According to transition-state theory on r2SCAN+rVV10, (dimethylamino)dimethyl(3,3,3-trifluoropropyl)silane adsorbed on amorphous Si3N4 with 4.3×10¹⁴ cm⁻² NH2 and 4.3×10¹⁴ cm⁻² NH (1.16 nm² cell) (remark: not checked against measurements; one patch of a glass that a learned potential made; the slab has a lower form) has a kB T² d ln k_des/dT for molecular desorption at 250 °C of 0.79 eV, a lg(A/s⁻¹) for desorption of the undissociated molecule, T = 250 °C of 18.8, a common logarithm of k_des in s⁻¹ for the molecularly adsorbed species leaving intact at 150 °C of 9.4, a common logarithm of k_des in s⁻¹ for the molecularly adsorbed species leaving intact at 250 °C of 11.2 and a common logarithm of k_des in s⁻¹ for the molecularly adsorbed species leaving intact at 350 °C of 12.4. At the transition-state theory on optB88-vdW//r2SCAN+rVV10 level, tricarbonyl(1,3-cyclohexadiene)ruthenium adsorbed on non-crystalline SiO2 with 4.1 surface OH groups per square nanometer (1.45 nm² cell) (remark: not checked against measurements; one patch of a glass that a learned potential made; the slab has a lower form) shows a kB T² d ln k_des/dT for molecular desorption at 250 °C of 1.06 eV, a common logarithm of k_des in s⁻¹ for the molecularly adsorbed species leaving intact at 150 °C of 6.4, a common logarithm of k_des in s⁻¹ for the molecularly adsorbed species leaving intact at 250 °C of 8.8, a common logarithm of k_des in s⁻¹ for the molecularly adsorbed species leaving intact at 350 °C of 10.4 and a common logarithm of k_des in s⁻¹ for the molecularly adsorbed species leaving intact at 450 °C of 11.6. At the transition-state theory on r2SCAN+rVV10 level, bis(ethylcyclopentadienyl)ruthenium adsorbed on a full inhibitor layer of acetylacetone (enol) (bound by Hacac → C5H7O2* + ½ H2; 2.7 per nm²) on bare W(110) slab (1.48 nm² cell) (remark: not checked against measurements; with estimated vibrations) shows a kB T² d ln k_des/dT for molecular desorption at 250 °C of 0.68 eV, a lg(A/s⁻¹) for desorption of the undissociated molecule, T = 250 °C of 18.2, a common logarithm of k_des in s⁻¹ for the molecularly adsorbed species leaving intact at 150 °C of 10.1, a common logarithm of k_des in s⁻¹ for the molecularly adsorbed species leaving intact at 250 °C of 11.7 and a common logarithm of k_des in s⁻¹ for the molecularly adsorbed species leaving intact at 350 °C of 12.7. According to transition-state theory on optB88-vdW//r2SCAN+rVV10, bis(cyclopentadienyl)dihydridomolybdenum adsorbed on a full inhibitor layer of acetic acid (bound by AcOH + OH* → C2H3O2* + H2O; 5.4 per nm²), less one molecule per cell, on amorphous Al2O3 with 7.2 OH per nm² (1.11 nm² cell) (remark: not checked against measurements; one patch of a glass that a learned potential made; the reference layer relaxed to a lower form; the slab has a lower form; with estimated vibrations) has a kB T² d ln k_des/dT for molecular desorption at 250 °C of 0.87 eV, a common logarithm of k_des in s⁻¹ for the molecularly adsorbed species leaving intact at 150 °C of 6.7, a common logarithm of k_des in s⁻¹ for the molecularly adsorbed species leaving intact at 250 °C of 8.7 and a common logarithm of k_des in s⁻¹ for the molecularly adsorbed species leaving intact at 350 °C of 10.0. At the transition-state theory on r2SCAN+rVV10 level, triethylaluminium adsorbed on a full inhibitor layer of (dimethylamino)trimethylsilane (bound by SiMe3(NMe2) → SiC5H14N* + ½ H2; 1.9 per nm²), less one molecule per cell, on bare Ru(0001) (1.57 nm² cell) (remark: not checked against measurements; with estimated vibrations) shows a kB T² d ln k_des/dT for molecular desorption at 250 °C of 2.56 eV, a lg(A/s⁻¹) for desorption of the undissociated molecule, T = 250 °C of 19.9, a common logarithm of k_des in s⁻¹ for the molecularly adsorbed species leaving intact at 150 °C of -10.6, a common logarithm of k_des in s⁻¹ for the molecularly adsorbed species leaving intact at 250 °C of -4.8 and a common logarithm of k_des in s⁻¹ for the molecularly adsorbed species leaving intact at 350 °C of -0.8. According to transition-state theory on r2SCAN+rVV10, hydridodimethylaluminium adsorbed on bare TiN(100) surface (1.16 nm² cell) (remark: not checked against measurements) has a kB T² d ln k_des/dT for molecular desorption at 250 °C of 2.46 eV, a lg(A/s⁻¹) for desorption of the undissociated molecule, T = 250 °C of 19.1, a common logarithm of k_des in s⁻¹ for the molecularly adsorbed species leaving intact at 150 °C of -10.3, a common logarithm of k_des in s⁻¹ for the molecularly adsorbed species leaving intact at 250 °C of -4.6, a common logarithm of k_des in s⁻¹ for the molecularly adsorbed species leaving intact at 350 °C of -0.8 and a common logarithm of k_des in s⁻¹ for the molecularly adsorbed species leaving intact at 450 °C of 1.9. At the transition-state theory on r2SCAN+rVV10 level, MoCl5 adsorbed on a full inhibitor layer of p-toluidine (bound by toluidine → C7H8N* + ½ H2; 2.0 per nm²) on bare Mo(110) slab (1.54 nm² cell) (remark: not checked against measurements; the adsorbed precursor is ionized, so this holds only at about one per cell; with estimated vibrations) shows a kB T² d ln k_des/dT for molecular desorption at 400 °C of 2.96 eV, a lg(A/s⁻¹) for desorption of the undissociated molecule, T = 400 °C of 16.8, a common logarithm of k_des in s⁻¹ for the molecularly adsorbed species leaving intact at 250 °C of -11.7, a common logarithm of k_des in s⁻¹ for the molecularly adsorbed species leaving intact at 400 °C of -5.3 and a common logarithm of k_des in s⁻¹ for the molecularly adsorbed species leaving intact at 550 °C of -1.3. According to transition-state theory on optB88-vdW//r2SCAN+rVV10, butanethiol adsorbed on model of the native oxide film on cobalt, wurtzite CoO(0001) with bridging OH at a surface density of 5.7 nm⁻² (1.40 nm² cell) (remark: not checked against measurements; includes a rearrangement of the surface; this method nearly closes the oxide's gap) has a kB T² d ln k_des/dT for molecular desorption at 250 °C of 1.17 eV, a common logarithm of k_des in s⁻¹ for the molecularly adsorbed species leaving intact at 150 °C of 3.5, a common logarithm of k_des in s⁻¹ for the molecularly adsorbed species leaving intact at 250 °C of 6.2, a common logarithm of k_des in s⁻¹ for the molecularly adsorbed species leaving intact at 350 °C of 8.0 and a common logarithm of k_des in s⁻¹ for the molecularly adsorbed species leaving intact at 450 °C of 9.3. At the transition-state theory on r2SCAN+rVV10 level, tricarbonyl(cycloheptatriene)molybdenum adsorbed on pristine C54-TiSi2(001) (1.57 nm² cell) (remark: not checked against measurements; a lower, reacted state exists; includes a rearrangement of the surface; the adsorbed molecule has a nearly broken bond; the slab has a lower form) shows a kB T² d ln k_des/dT for molecular desorption at 250 °C of 3.20 eV, a lg(A/s⁻¹) for desorption of the undissociated molecule, T = 250 °C of 20.1, a common logarithm of k_des in s⁻¹ for the molecularly adsorbed species leaving intact at 150 °C of -18.0, a common logarithm of k_des in s⁻¹ for the molecularly adsorbed species leaving intact at 250 °C of -10.7, a common logarithm of k_des in s⁻¹ for the molecularly adsorbed species leaving intact at 350 °C of -5.8 and a common logarithm of k_des in s⁻¹ for the molecularly adsorbed species leaving intact at 450 °C of -2.2. According to transition-state theory on r2SCAN+rVV10, bis(ethylcyclopentadienyl)ruthenium adsorbed on a full inhibitor layer of aniline (bound by aniline → C6H6N* + ½ H2; 2.0 per nm²) on bare Co(0001) slab (1.47 nm² cell) (remark: not checked against measurements; the inhibitors move aside, over an unknown barrier; with estimated vibrations) has a kB T² d ln k_des/dT for molecular desorption at 250 °C of 0.76 eV, a lg(A/s⁻¹) for desorption of the undissociated molecule, T = 250 °C of 18.2, a common logarithm of k_des in s⁻¹ for the molecularly adsorbed species leaving intact at 150 °C of 9.2, a common logarithm of k_des in s⁻¹ for the molecularly adsorbed species leaving intact at 250 °C of 10.9 and a common logarithm of k_des in s⁻¹ for the molecularly adsorbed species leaving intact at 350 °C of 12.1. According to transition-state theory on ωB97M-V//r2SCAN+rVV10, methoxo(methyl)bis(methylcyclopentadienyl)hafnium adsorbed on a full inhibitor layer of (dimethylamino)trimethylsilane (bound by SiMe3(NMe2) + H* → SiC3H9* + C2H7N; 2.5 per nm²), less one molecule per cell, on non-crystalline HfO2 with 6.7 surface OH groups per square nanometer (1.19 nm² cell) (remark: not checked against measurements; one patch of a glass that a learned potential made; with estimated vibrations) has a kB T² d ln k_des/dT for molecular desorption at 250 °C of 1.24 eV, a common logarithm of k_des in s⁻¹ for the molecularly adsorbed species leaving intact at 150 °C of 4.0, a common logarithm of k_des in s⁻¹ for the molecularly adsorbed species leaving intact at 250 °C of 6.8 and a common logarithm of k_des in s⁻¹ for the molecularly adsorbed species leaving intact at 350 °C of 8.7. According to transition-state theory on optB88-vdW//r2SCAN+rVV10, trichloro(cyclopentadienyl)hafnium adsorbed on non-crystalline TiO2 with 4.1 surface OH groups per square nanometer (1.46 nm² cell) (remark: not checked against measurements; one patch of a glass that a learned potential made) has a kB T² d ln k_des/dT for molecular desorption at 250 °C of 1.57 eV, a common logarithm of k_des in s⁻¹ for the molecularly adsorbed species leaving intact at 150 °C of 0.4, a common logarithm of k_des in s⁻¹ for the molecularly adsorbed species leaving intact at 250 °C of 4.0, a common logarithm of k_des in s⁻¹ for the molecularly adsorbed species leaving intact at 350 °C of 6.4 and a common logarithm of k_des in s⁻¹ for the molecularly adsorbed species leaving intact at 450 °C of 8.2. According to transition-state theory on r2SCAN+rVV10, MoO2Cl2 adsorbed on bare Pt(111) slab (1.07 nm² cell) (remark: its electronic state is in doubt; the adsorbed molecule has a nearly broken bond) has a kB T² d ln k_des/dT for molecular desorption at 250 °C of 1.61 eV, a lg(A/s⁻¹) for desorption of the undissociated molecule, T = 250 °C of 17.6, a common logarithm of k_des in s⁻¹ for the molecularly adsorbed species leaving intact at 150 °C of -1.6, a common logarithm of k_des in s⁻¹ for the molecularly adsorbed species leaving intact at 250 °C of 2.1, a common logarithm of k_des in s⁻¹ for the molecularly adsorbed species leaving intact at 350 °C of 4.6 and a common logarithm of k_des in s⁻¹ for the molecularly adsorbed species leaving intact at 450 °C of 6.3.